DFT results

Q: What does PBEsol give for Fe6 V7 (R-3m) (using the Ta7Fe6 cell parameters) (remark: doubtful)?
A: The net moment is 0.6 μB/atom.

Task: estimate the PBEsol result for O5 Sn1 W1 (Cm) (+1.5% equibiaxial strain in (001)).
Answer: energy relative to the unstrained cell 4.447 meV/atom and mean in-plane stress, positive in tension 3.604 GPa